Simulation summary

Co3 Fe13 in #123, neutral antisite Fe on the Co sublattice (FeCo) (site 3 of 3), 32-atom cell, Fe-rich by DFT-PBEsol -> defect formation energy 0.03 eV